First-principles data

wurtzite aluminum nitride (P6₃mc), O_N–V_N center, charge -1, spin 1/2, about Cs symmetry, nucleus: N with 4 Al at 1.86 to 1.91 Å, 3.46 Å from the atom with the most spin, mean of 2 alike by HSE06 → isotropic ¹⁴N hyperfine coupling a 23.3 MHz, axial ¹⁴N hyperfine coupling b (A∥ = a + 2b) 2.42 MHz, quadrupole coupling eQVzz/h of ¹⁴N 0.21 MHz, field-gradient asymmetry η 0.62, net spin on the atom (in its Voronoi cell) 0.055 electrons, net s spin on the atom (in its PAW sphere) 0.008 electrons
beta-silicon nitride (P6₃/m), Hᵢ–Hᵢ center, charge -1, spin 1/2, about Cs symmetry, nucleus: N with 3 Si at 1.70 to 1.74 Å, 1.74 Å from the atom with the most spin by PBEsol on HSE06 geometries (remark: this charge is never the stable one) → isotropic ¹⁴N hyperfine coupling a 56.5 MHz, axial ¹⁴N hyperfine coupling b (A∥ = a + 2b) 2.80 MHz, quadrupole coupling eQVzz/h of ¹⁴N -1.77 MHz, net spin on the atom (in its Voronoi cell) 0.082 electrons
wurtzite gallium nitride, Fe_Ga–V_Ga center, charge -2, spin 3, about C1 symmetry, nucleus: N with 3 Ga at 1.92 to 1.93 Å, 3.88 Å from the atom with the most spin by PBEsol on HSE06 geometries (remark: not a gapped ground state in this method) → isotropic ¹⁴N hyperfine coupling a 3.83 MHz, axial ¹⁴N hyperfine coupling b (A∥ = a + 2b) 4.58 MHz, quadrupole coupling eQVzz/h of ¹⁴N 2.03 MHz, net spin on the atom (in its Voronoi cell) 0.606 electrons